* GaAlN2 (space group #123), at 12 GPa: r²SCAN (remark: without LO-TO splitting) ω_max(Γ) 718 cm^-1